Calculated properties

According to r2SCAN+rVV10, a surface Al atom (bonded to 3 N, and to Cl of the adsorbate; 0.1 Å above the adsorbate-free surface's top heavy atom) beside reacted SiMe3Cl (split into C3H9Si (on Al and N) and Cl (on Al)) on clean AlN(101̄0) surface (coverage 1.08 × 10¹⁴ cm⁻²) (remark: other products may be lower) has a shortest Al–N bond of 1.87 Å, a longest Al–N bond length of 1.95 Å and a distance from surface Al to the bonded Cl atom of the adsorbate of 2.16 Å.